According to RPBE//rev-vdW-DF2, BHN(C(CH3)(NCH3))(CH3) adsorbed at the (0001) facet of Ru (remark: the same calculation in rev-vdW-DF2 missed its lab check) has a ΔEf [BH3(g)/NH3(g)/CH4(g)/H2(g) reference] of 3.06 eV. At the r2SCAN+rVV10//rev-vdW-DF2 level, Al(CH2CHCH2)(N(CH3)2)* on mixed Al/Ir-terminated IrAl(110) (remark: the same calculation in rev-vdW-DF2 missed its lab check) shows a formation energy relative to Al(s), CH4(g), NH3(g) and H2(g) of 2.26 eV.